First-principles data

Compound	Space group	System	Theory	Remark	Result
amorphous oxide with a metal composition of In:Ga:Zn = 4:1:1	-	O atom (neighbours Ga at 1.88 Å (which has 4 O), Ga at 1.96 Å (4 O), Zn at 2.15 Å (3 O), In at 2.16 Å (5 O); 2.33 Å from the defect) at an O vacancy (charge 0; the missing O was bonded to 2 In, 1 Ga and 1 Zn; nearest metals Zn at 1.7 Å, Ga at 2.0 Å, In at 2.4 Å, In at 2.6 Å and Ga at 3.2 Å)	HSE06 on r²SCAN geometries	such values missed their lab check; a learned potential made the glass	¹⁷O quadrupole coupling C_Q (eQV_zz/h) 2.76 MHz; electric-field-gradient (EFG) asymmetry η 0.34
Si(111) surface with each topmost Si atom capped by one CH3	-	surface C atom (bonded to 3 H, and to C of the adsorbate; 0.9 Å above the adsorbate-free surface's top heavy atom) beside reacted CF2 (turned into C2H3F2 (with CH3 from the slab, on Si)), areal coverage of 0.87 per square nanometer	PBEsol ΔSCF on r²SCAN+rVV10 geometries	other products may be lower	C 1s BE (vs. E_vac of the adsorbate-free surface, one-point calibration to experiment) 289.10 eV
monoclinic ZrO2	No. 14	H–Cl defect pair (H_i–Cl_O), charge state +1, total spin 1/2, O site with CN = 3 (avg. O–Zr 2.09 Å), point group ≈ C1	DD-PBE0 on HSE06 geometries	this charge is never the stable one	total net spin on chlorine atoms 0.02 electrons; total net spin on hydrogen atoms 0.04 electrons; total net spin on oxygen atoms 0.25 electrons; total net spin on zirconium atoms 0.69 electrons
amorphous oxide with a metal composition of In:Ga:Zn = 1:1:4	-	Zn atom (with a share of the trapped electrons; neighbours O at 1.95, 2.00 and 2.15 Å; nearest metal In at 2.72 Å; 1.75 Å from the defect) at an O vacancy (charge 0; the missing O was bonded to 2 In and 2 Zn; nearest metals In at 1.5 Å, Zn at 1.8 Å, Zn at 2.2 Å, Ga at 3.0 Å and In at 3.1 Å)	HSE06 ΔSCF on r²SCAN geometries	not checked against measurements; a learned potential made the glass	XPS chemical shift ΔE_b of the Zn 2p level relative to its mean in the defect-free film 0.24 eV
decomposition of surface-bound CH3CH2I to surface-bound C2H5 and I on Ir(111) with 2.9 coadsorbed CH2CHCH2 per nm²	-	in-plane cell area 1.03 nm²	RPBE//rev-vdW-DF2	the program warned about an electronic state; the layer rearranges into a higher form than its reference, and a lower one may exist; any barrier to entering the layer is left out	TS energy vs. gas-phase reactant 1.46 eV
tellurium volume diffusion in crystalline fcc rhodium	-	-	DFT-r2SCAN	this method missed its lab check	overall diffusion activation energy (migration plus any defect formation) 3.14 eV
reaction MoH2(EtCp)2* → MoH(EtCp)2* + H* on Mo(110) precovered with 9.1 O per nm²	-	in-plane cell area 1.75 nm²	rev-vdW-DF2	this method missed its lab check on clean surfaces' barriers	TS energy vs. gas-phase reactant -3.30 eV; transition-state energy relative to that on the clean surface, both referenced to the gas phase 1.32 eV
Co(0001) (clean surface)	-	ordered monolayer of the sulfonic acid C10H5F17O3S (R-SO3H → RSO3* + ½ H2, R = 1H,1H,2H,2H-perfluorodecyl), molecular coverage 3.81 nm⁻², 2 per periodic cell	rev-vdW-DF2	not checked against measurements	energy of reaction per attached molecule starting from the unfunctionalised substrate and the gas (negative if downhill) -2.00 eV; area-normalised energy of reaction between the uncoated substrate and the vapour (negative when exothermic) -7.6 eV/nm²; Φ_bare 5.23 eV